1. TiAl3(112) [I4/mmm]/Ni3Si(110) [Pm-3m], coincidence cell 2: r2SCAN+rVV10 work of separation 4.65 J/m^2, minimum atom–atom distance between film and substrate 2.32 Å, contact potential difference (CPD) -0.150 eV
2. Bi(01-12) [R-3m]/W(110) [Im-3m], coincidence cell 2: r2SCAN+rVV10 work of separation 2.45 J/m^2, minimum atom–atom distance between film and substrate 2.85 Å, contact potential difference (CPD) -1.04 eV
3. Ta2Ni(110) [I4/mcm]/ZrO2(001) [P4_2/nmc]: r2SCAN+rVV10 (remark: this method failed a lab check: work of separation) work of separation 3.07 J/m^2
4. ScNi2(111) [Fd-3m]/Cu(100) [Fm-3m], coincidence cell 4: r2SCAN+rVV10 work of separation 3.59 J/m^2, minimum atom–atom distance between film and substrate 2.26 Å, contact potential difference (CPD) 0.112 eV
5. TmTl(100) [Pm-3m]/CuInS2(110) [I-42d]: r2SCAN+rVV10 (remark: this method failed a lab check: work of separation) work of separation 2.39 J/m^2
6. ZrW2(110) [Fd-3m]/W(110) [Im-3m]: r2SCAN+rVV10 work of separation 5.39 J/m^2, minimum atom–atom distance between film and substrate 2.66 Å, contact potential difference (CPD) -1.01 eV
7. AlTi4N3(0001) [P6_3/mmc]/GdGaO3(110) [Pnma]: r2SCAN+rVV10 (remark: this method failed a lab check: work of separation) work of separation 3.50 J/m^2
8. PbS(100) [Fm-3m]/SrTe(100) [Fm-3m]: r2SCAN+rVV10 work of separation 0.436 J/m^2, minimum atom–atom distance between film and substrate 3.15 Å, potential step due to the interface dipole 0.248 eV
9. InSb(100) [F-43m]/TaON(11-1) [P2_1/c]: r2SCAN+rVV10 work of separation 0.513 J/m^2, minimum atom–atom distance between film and substrate 2.21 Å, potential step due to the interface dipole 0.0660 eV
10. Ti5Se4(110) [I4/m]/YP(100) [Fm-3m]: r2SCAN+rVV10 work of separation 0.793 J/m^2, minimum atom–atom distance between film and substrate 2.69 Å, contact potential difference (CPD) -0.382 eV
11. FeOCl homobilayer: r2SCAN+rVV10 work of separation 0.224 J/m^2, shear stiffness 18.5 GPa/nm, vertical gap between the layers' outermost atomic centres 2.66 Å
12. ScAlN2(010) [Pmc2_1] [wurtzite (10-10)]/CsCuO(100) [Cmcm], coincidence cell 3: r2SCAN+rVV10 work of separation 1.13 J/m^2, minimum atom–atom distance between film and substrate 2.09 Å, potential step due to the interface dipole 0.793 eV
13. YNi2(111) [Fd-3m]/W(110) [Im-3m], coincidence cell 3: r2SCAN+rVV10 work of separation 3.73 J/m^2, minimum atom–atom distance between film and substrate 2.60 Å, contact potential difference (CPD) -1.61 eV
14. Ca4Bi2O(001) [I4/mmm]/Ca2Ge(100) [Pnma]: r2SCAN+rVV10 work of separation 1.03 J/m^2, minimum atom–atom distance between film and substrate 3.00 Å, potential step due to the interface dipole 1.59 eV
15. ScS(100) [Fm-3m]/Nb3Pt(100) [Pm-3n]: r2SCAN+rVV10 work of separation 2.27 J/m^2, minimum atom–atom distance between film and substrate 2.66 Å, contact potential difference (CPD) -1.65 eV
16. GeSb2Te4(0001) [R-3m]/CaCrO4(100) [I4_1/amd]: r2SCAN+rVV10 work of separation 0.309 J/m^2, minimum atom–atom distance between film and substrate 3.07 Å, potential step due to the interface dipole -0.671 eV